| Crystal | System | Functional | Remark | Result |
|---|---|---|---|---|
| polar orthorhombic (Pca21) ZrO2 with Mg on 6.25% of the cation sites and compensating vacancies on 3.12% of the O sites | in-plane cell vectors of the polar phase's (111) plane scaled by +2% biaxial strain, own orientation of lowest energy, one special quasi-random Zr30Mg2O62 cell | r2SCAN+rVV10 | the best-oriented polar phase is strongly distorted | crystal volume per cation-sublattice site 34.28 Å³; σ_∥ (mean in-plane stress, tensile positive) 3.3 GPa |
| reaction NiCp(NO)* → Ni(Cp)* + NO* on Ni/Si-terminated NiSi(111) precovered with 2.6 Si per nm² | lateral cell area: 1.16 nm² | optB88-vdW//rev-vdW-DF2 | the same calculation in rev-vdW-DF2 missed its lab check on clean surfaces' barriers; an adsorbed state may be short-lived | E_a from the adsorbed reactant 0.19 eV |